DFT results

compound & symmetry & method & position of the strongest infrared absorption band [1/cm] & integrated molar absorption coefficient of the strongest IR band [km/mol] & total IR intensity [km/mol] & ωLO,max [1/cm] \\
\hline
ScCrB2O6 & R-3, rhombohedral & r2SCAN+U and HSE06 & 1218 & 5775 & 10393 & 1394 \\
lanthanum dititanate & P21, monoclinic & DFT-r2SCAN & 184 & 1740 & 16231 & 823 \\
Cu2AgAsS4 & I-42m, tetragonal & DFT-r2SCAN & 340 & 423 & 1259 & 357 \\
PdSr2H4 & Pnma, orthorhombic & DFT-r2SCAN & 418 & 891 & 6547 & 1479 \\
InCdSbTe & R3m, rhombohedral & r2SCAN+rVV10 and r2SCAN & 182 & 181 & 524 & 191 \\
Er2SiO4Se & Pbcm, orthorhombic & DFT-r2SCAN & 951 & 948 & 5934 & 1007 \\
VCu3Te2S2 & Cmm2, orthorhombic & DFT-r2SCAN & 433 & 165 & 393 & 439 \\
RbVBP2O8(OH) & P21/c & r2SCAN+U and HSE06 & 1012 & 1599 & 12281 & 3773 \\
PbRb3Cl5 & Pnma, orthorhombic & r2SCAN+rVV10 and r2SCAN & 116 & 113 & 1085 & 225 \\
BiGa2S4 & P4/nnc & DFT-r2SCAN & 326 & 898 & 2878 & 396 \\
Cs3B12H12Cl & R-3m, rhombohedral & DFT-r2SCAN & 2548 & 1996 & 5039 & 2597 \\
VZr2Ba3O9 & C2/m, monoclinic & r2SCAN+U and HSE06 & 202 & 3901 & 23154 & 791 \\